Computed values

With r²SCAN, we obtain for Na2Zn3O4 [C2/c] a compression modulus of 74 GPa.